DFT-HSE06 predicts that AgNaIn2Te4 (space group I-42m) (on the lattice of AgCuIn2Te4) has a theoretical E$_{gap}$ of 1.24 eV. HSE06+D3 predicts that C$_4$H$_6$N$_2$S$_2$Si (space group Pmmn, No. 59) has a theoretical E$_{gap}$ of 4.84 eV.